r2SCAN shifted to the HSE06 gap run on UPa3Na3N8 (space group R-3m) finished: ordinary refractive index at 589 nm = 2.68, c-axis refractive index at 589 nm = 2.13
r2SCAN+rVV10 shifted to the HSE06 gap run on MgCdGeCl6 (space group P42nm) finished: ordinary refractive index at 589 nm = 2.01, c-axis refractive index at 589 nm = 2.04
r2SCAN shifted to the HSE06 gap+SOC run on BiCsP2S6 (space group P21) finished: refractive index at 589 nm in a direction 22° from the a axis = 2.71, real part of the refractive index for E ∥ b at 589 nm = 2.73, n(589 nm) at 27° from c = 2.78
r2SCAN+rVV10 shifted to the HSE06 gap run on GdSBr (space group P21/c) finished: refractive index at 589 nm in a direction 5° from the a axis = 2.25, n(589 nm) nearly ⊥ ab = 2.37, real part of the refractive index for E ∥ b at 589 nm = 2.39